rev-vdW-DF2//r2SCAN+rVV10 gives the etch step (*Ge)2(*GeH)GeBr + HF(g) → (*Ge)2GeBrF + *GeH2 (HF breaking the Ge-Ge dimer bond) on Ge(100)-(2×1), with one H on each dimer atom (1.28 nm² cell) (remark: not checked against measurements) an adsorption energy before reaction (negative if bound) of -0.33 eV and a reaction energy (from the separated reactants to the product) of -0.30 eV. RPBE//r2SCAN+rVV10 predicts that the reaction O-GaMe2* + OH → O-GaMe(CH2)* + H2O (hydrogen abstraction by a radical; following O-H* + GaMe3 → O-GaMe2* + CH4; the grafted Ga is bonded to one O and one OH of the surface) on α-cristobalite SiO2(101) with 4.9 single silanols per nm² (1.63 nm² cell) (remark: not checked against measurements; no other adsorption site was searched) has an adsorption energy before reaction (negative if bound) of -0.28 eV. HSE06-D3(BJ)//r2SCAN+rVV10 with a ωB97M-V cluster correction gives the etch step (*Si)2(*SiF)SiF + Cl2(g) → (*Si)2SiClF + *SiClF (Cl2 breaking the Si-Si dimer bond) on (2×1) Si(100) with one fluorine atom chemisorbed on each atom of the surface dimers (cell area 1.18 nm²) (remark: not checked against measurements) an adsorption energy before reaction (negative if bound) of -0.20 eV. HSE06-D3(BJ)//r2SCAN+rVV10 gives the etch step (*N)2SiF2 + PF5(g) → (*N)SiF3 + *N(PF4) (PF5 breaking the Si-N back bond; once the site has reacted with 1 HF; the site also has a dative bond to *NH2) on (0001) face of beta-Si3N4 carrying 6.0 NH2 and 6.0 NH groups per square nanometer (cell area 1.50 nm²) (remark: not checked against measurements) an adsorption energy before reaction (negative if bound) of -0.18 eV and a reaction energy (from the separated reactants to the product) of 0.68 eV.